At the r2SCAN+rVV10 level, the reaction P-O + H2 → P-H + H-O of one molecule with one P-O bond in borophosphosilicate glass with three B and two P to 14 Si (modelled as Si28B6P4O75) (at one 1.57 Å bond picked for a low product, with the attacked P bonded to 4 O, and the leaving O to 1 P and 1 Si at an angle of 163° to the bond, with the molecule beside it, before it reacts) (remark: the glass is a bond-switching model) shows a Bader charge of the attacked P of 3.77 e, a Bader charge of the leaving O of -1.61 e, a Bader charge of the molecule's attacking H of -0.02 e and a Bader charge of the transferred H of 0.03 e.
According to r2SCAN+rVV10, the reaction P=O + H2O → P(OH)-OH of one molecule with one P=O bond in phosphosilicate glass with one P to eight Si (modelled as Si32P4O74) (at one 1.45 Å bond picked as typical, with the attacked P bonded to O at 1.45, O at 1.57, O at 1.57 and O at 1.58 Å, and the double bond's O to 1 P, in the product) (remark: the glass is a bond-switching model) has a Bader charge of the attacked P of 3.78 e, a Bader charge of the double bond's O of -1.38 e, a Bader charge of the molecule's O of -1.39 e and a Bader charge of the transferred H of 0.63 e.